{"compound": "In3SnO6", "space_group": "R-3", "method": "r2SCAN meta-GGA", "magnetization M [Bohr magnetons per atom]": 0.00}
{"compound": "Fe2Co", "space_group": "P-3m1", "method": "r2SCAN meta-GGA", "incompressibility [GPa]": 197}
{"compound": "YCu2ScO4", "space_group": "P-3m1", "system": "temperature: 300", "method": "Boltzmann equation in PET-MAD, on a structure that the potential relaxed and DFT didn't", "proportion of lattice thermal conductivity due to interband phonon tunnelling at 300 K (Boltzmann transport, machine-learned interatomic potential) [%]": 2.13, "Γ_4ph/Γ_total of heat-carrying modes (300 K, BTE, ML potential) [%]": 7.2, "Λ50 at 300 K (phonon BTE, MLIP) [nm]": 75.7, "lattice contribution to the a-axis thermal conductivity at 300 K (MLFF + BTE) [W/(m K)]": 11.35, "MLIP-BTE κl ∥ b at 300 K [W/(m K)]": 11.35, "lattice contribution to the c-axis thermal conductivity at 300 K from Boltzmann transport theory with a machine learning potential (MLP) [W/(m K)]": 13.69}
{"compound": "CsTaB2O6", "space_group": "Pmn21", "method": "r2SCAN+rVV10", "shear modulus μ [GPa]": 29, "modulus of elasticity [GPa]": 76}